Computed values

Sc3AlIn2N6 (#25) | PBEsol | enthalpy of formation -1.1 eV per atom